At the r²SCAN+rVV10//rev-vdW-DF2 level, the dissociation of adsorbed Rh(CH₂CHCH₂)₂ into adsorbed Rh(CH₂CHCH₂)(CH₂CHCH) and H on the Al/Rh-terminated RhAl(110) surface (remark: the same calculation in rev-vdW-DF2 missed its lab check) shows an Ea from the adsorbed reactant of 0.44 eV.
At the optB88-vdW//rev-vdW-DF2 level, *CH₃CH → *CH₃C + *H over Pt(111) (remark: the same calculation in rev-vdW-DF2 missed its lab check) shows an Ea from the adsorbed reactant of 0.26 eV.
At the rev-vdW-DF2 level, the reaction CH3CH2CC* → CH3CHCC* + H* on Co/Si-terminated CoSi2(110) (remark: this method missed its lab check) shows an Ea from the adsorbed reactant of 0.82 eV.
At the r²SCAN+rVV10//rev-vdW-DF2 level, the reaction SiCl3CH2CHCH2* → SiCl2CH2CHCH2* + Cl* on Si-terminated PtSi(011) (axes b < a < c) (remark: the same calculation in rev-vdW-DF2 missed its lab check) shows an Ea from the adsorbed reactant of 0.96 eV and an apparent activation barrier, referenced to the gas-phase reactant of -1.16 eV.
According to optB88-vdW//rev-vdW-DF2, the fragmentation of adsorbed SiCl₂OCH₃ into CH₃O and SiCl₂ adspecies on Si-terminated TaSi₂(101̄2) (remark: the same calculation in rev-vdW-DF2 missed its lab check) has an Ea from the adsorbed reactant of 0.40 eV.
At the RPBE//rev-vdW-DF2 level, the reaction AlCl2I* → AlCl2* + I* on Al-terminated Al3Ta(110) shows an Ea from the adsorbed reactant of 0.34 eV and an apparent activation barrier, referenced to the gas-phase reactant of -1.15 eV.
At the optB88-vdW//rev-vdW-DF2 level, the reaction AlCl3* → AlCl2* + Cl* on Al-terminated θ-CuAl2(001) precovered with 15.7 Al per nm² (1.46 nm² surface supercell) (remark: the same calculation in rev-vdW-DF2 missed its lab check on clean surfaces' barriers) shows an Ea from the adsorbed reactant of 0.23 eV, an apparent activation barrier, referenced to the gas-phase reactant of -1.46 eV and a difference in gas-referenced transition-state energy between the covered and clean surfaces (covered − clean) of 0.18 eV.
According to rev-vdW-DF2, the elementary step cyclo[CH₂CH₂CH₂CH₂CH₂CH₂CH₂CH₂]* → cyclo[CH₂CH₂CH₂CH₂CH₂CH₂CH₂CH]* + H* on the Ir(111) surface (remark: this method missed its lab check) has an Ea from the adsorbed reactant of 0.62 eV and an apparent activation barrier, referenced to the gas-phase reactant of -0.20 eV.
According to RPBE//rev-vdW-DF2, O loss from adsorbed HCO to give CH* and O* on the Co/Si termination of CoSi(100) in the presence of preadsorbed Si (13.7 atoms nm⁻²) (1.17 nm² surface supercell) (remark: the surface itself rearranges; the barrier may be far too high, as the path may not begin at the reactant's lowest pose) has an Ea from the adsorbed reactant of 1.49 eV.
At the RPBE//rev-vdW-DF2 level, the reaction Al(CH3)2Cl* → Al(CH3)Cl* + CH3* on Rh(111) (remark: it probably has a faster way to split) shows an Ea from the adsorbed reactant of 0.04 eV and an apparent activation barrier, referenced to the gas-phase reactant of -0.62 eV.
At the rev-vdW-DF2 level, the reaction Ti(N(CH3)2)* → Ti(CH3NCH2)* + H* on N/Ti-terminated TiN(100) (remark: this method missed its lab check; the barrier may be too low, as DFT didn't follow the whole path; the top lies below the separated reactants or products) shows an Ea from the adsorbed reactant of 0.44 eV.
According to rev-vdW-DF2, the reaction CH3C(C)C(C)CH3* → 2 CH3CC* on Ru/Si-terminated CsCl-type RuSi(110) (remark: this method missed its lab check) has an Ea from the adsorbed reactant of 1.86 eV.
According to optB88-vdW//rev-vdW-DF2, splitting of chemisorbed MoO₂Br into adsorbed MoOBr and an oxygen adatom on Si-terminated MoSi₂(112) with the tetragonal structure (remark: the same calculation in rev-vdW-DF2 missed its lab check; the surface itself rearranges) has an Ea from the adsorbed reactant of 1.01 eV.
According to optB88-vdW//rev-vdW-DF2, the elementary step MoF₆* → MoF₅* + F* on NH-covered Mo(110) with 10.7 preadsorbed NH per nm² (1.12 nm² surface supercell) (remark: the same calculation in rev-vdW-DF2 missed its lab check on clean surfaces' barriers; DFT didn't follow the whole path) has an Ea from the adsorbed reactant of 0.84 eV.
At the rev-vdW-DF2 level, the dissociation of adsorbed Al(CH₃)₃Cl into adsorbed Al(CH₃)₃ and Cl on the Al/Sc-terminated Al₃Sc(111) surface (remark: this method missed its lab check; an adsorbate has partly split; the path may rise further; only an estimate, as no saddle converged) shows an Ea from the adsorbed reactant of 0.10 eV.
According to rev-vdW-DF2, the reaction SiCl* → Cl* + Si* on Si-terminated HfSi(210) (axes b < c < a) (remark: this method missed its lab check) has an Ea from the adsorbed reactant of 0.15 eV.